- Re3Ni (space group Pm-3m): DFT-r2SCAN mean atomic volume 13.6 Å³/atom
- KCr(TeO3)2 (space group R3), (0001) surface: r2SCAN+U γ_surf 0.12 J/m²
- ZnBe3Te4 (space group P-43m): r2SCAN+rVV10 bulk elastic modulus 59 GPa
- NaTlS (space group Pnma), (001) surface plane: DFT-PBEsol ionization potential 3.91 eV
- Ba2HfNbO6 (space group Fm-3m), (110) surface plane: DFT-PBEsol E_vac − EF 2.76 eV
- Sr4V3C3Cl4F4 (space group Cmcm), wavelength: 555, thickness: 200: r2SCAN, from the optical spectrum Drude plasma frequency 1.92 eV
- HfSnO4 (space group P2_12_12): DFT-r2SCAN BTE-calculated LTC along the a axis at room temperature using r2SCAN 14.88 W/mK, lattice thermal conductivity along the b axis at room temperature (BTE, r2SCAN) 14.15 W/mK, κL along c at room temperature (r2SCAN-BTE) 9.03 W/mK, mean free path above which phonons carry half of the heat at room temperature (Boltzmann transport, r²SCAN) 62.3 nm, average lattice thermal conductivity κL at room temperature without isotope scattering (Boltzmann transport equation, r2SCAN) 12.85 W/mK, four-phonon scattering rate of heat-carrying phonons normalized to their total rate at room temperature (Boltzmann equation, r2SCAN functional) 2.8 %
- β-chromium(III) phosphate: r2SCAN+U bulk elastic modulus 134 GPa
- RhSi2 (space group Fm-3m): DFT-r2SCAN density 5.88 g/cm3, energy above the convex hull of competing phases 81 meV per atom, cohesive energy (E_coh) 5.41 eV atom⁻¹, D(EF) 0.32 per eV per atom
- Li3Ba2AgTe4 (space group Pmc2_1): an optimally tuned hybrid (PBE-based, with a spin-orbit correction) calculated difference between the minimum direct gap and the fundamental gap with the optimally tuned hybrid functional 0.00 eV
- Ru3In2Sb5 (space group I4/mmm): r2SCAN+rVV10 calculated Eg 0.00 eV
- MgBe3Se4 (space group P-43m): DFT-r2SCAN G-modulus 38 GPa, elastic modulus 96 GPa
- PbTi3O7 (space group I-4m2), (100) surface plane: DFT-r2SCAN γ_surf 0.75 J/m²
- ScHf3C4 (space group Pm-3m), (100) surface: DFT-r2SCAN γ_surf 1.82 J/m²
- Rb2AuPO4 (space group Cc): DFT-r2SCAN E_form -1.90 eV atom⁻¹
- NaLaPt2O6 (space group Pmn2_1): DFT-r2SCAN net magnetic moment μ 0.00 μ_B/atom